Calculated properties

r2SCAN run on cubic HoH2(100) surface, half a layer of Ho termination above 2 H finished: work function = 2.8 eV
r²SCAN with HSE06 band edges run on Sn7GeO16 in #71, Ge(i) (remark: further charges may be stable) finished: transition level above valence band (+4/+2) = 2.53 eV, transition level below conduction band (+4/+2) = 0.30 eV, transition level above valence band (+2/+1) = 2.75 eV, transition level below conduction band (+2/+1) = 0.09 eV, transition level above valence band (+1/0) = 2.81 eV, transition level below conduction band (+1/0) = 0.02 eV